crystal & symmetry & method & result \\
\hline
Er₂Te₄O₁₁ & C2/c & r2SCAN & hole effective mass at 4° from the c axis 1.1 m0; hole effective mass along [010] 6.0 m0; mh* (4° from a*) 6.6 m0 \\
Y2Ir2Al3 & C2/m & r2SCAN & average atomic basin volume of yttrium from Bader analysis 15.7 Å3; average atomic basin volume of iridium from Bader analysis 34.9 Å3; average atomic basin volume of aluminum from Bader analysis 10.9 Å3 \\
VAlB₄ & P6/mmm & r2SCAN & bulk modulus B0 222 GPa \\
Ti₂FeNi₉ & P4/mmm & r2SCAN & bulk modulus B0 213 GPa \\
CsKYb₂Bi₂ & P4mm & r2SCAN+rVV10 & ΔHf -0.80 eV/atom \\
MgMnScS₄ & C2/c & r2SCAN & average atomic basin volume of magnesium from Bader analysis 6.5 Å3; average atomic basin volume of manganese from Bader analysis 10.4 Å3; average atomic basin volume of scandium from Bader analysis 10.0 Å3; average atomic basin volume of sulfur from Bader analysis 29.4 Å3 \\
Sm₆US₁₂ & R3̄ & r2SCAN+rVV10 & V/N 25.1 Å^3/atom \\
Sc₂Co₅SiB₂ & P4/mbm & r2SCAN & Co–B nearest-neighbor distance 2.06 Å; Co–Si nearest-neighbor distance 2.43 Å; Sc–B nearest-neighbor distance 2.48 Å \\
C₂₀H₂₀AgF₆N₄P & I4̄ & r2SCAN+rVV10 shifted to the HSE06 gap & direct absorption onset at α = 1 μm⁻¹ 4.25 eV; calculated optical absorption onset relative to Eg 0.17 eV; direct absorption onset at α = 10 μm⁻¹ 4.88 eV; optical absorption coefficient for vertical transitions at a wavelength of 589 nm 0.00 per μm; photovoltaic efficiency limit of a 0.5 μm film from direct optical transitions 0.0 % \\
MgGa₂Se₂S₂ & R3̄m & r2SCAN+rVV10 & bulk modulus B0 39 GPa \\
Ag₂Al₃ & R3̄m & r2SCAN & 450 nm reflectance 72 %; 550 nm reflectance 77 %; 633 nm reflectance 81 %; 650 nm reflectance 81 % \\
Sr₂ZnRhO₆ & R3̄ & r2SCAN shifted to the HSE06 gap & refractive index in the long-wavelength limit 3.09; ε∞ 9.55; refractive index at 589 nm 2.15; birefringence in the long-wavelength limit 0.061; birefringence at 589 nm 0.426; direct absorption onset at α = 1 μm⁻¹ 1.32 eV \\
Y₂Ir₄SnGe₃ & P4̄m2 & r2SCAN & ΔHf -0.77 eV/atom \\
YGaO₃ & C2/c & r2SCAN & number of 2p electrons per oxygen atom in filled states 5.0; DOS-weighted average of E − E_VBM over occupied O 2p states -1.88 eV \\
Ra₂NpS₆ & P4₂/nmc & r2SCAN+rVV10 shifted to the HSE06 gap & ordinary refractive index at 589 nm 2.83; refractive index along the c axis at 589 nm 2.59 \\
Zr₂AlGe & P2₁/m & r2SCAN & stiffness coefficient c11 258 GPa; stiffness coefficient c12 60.4 GPa; stiffness coefficient c13 75.0 GPa; stiffness coefficient c22 221 GPa; stiffness coefficient c23 95.0 GPa; stiffness coefficient c33 183 GPa \\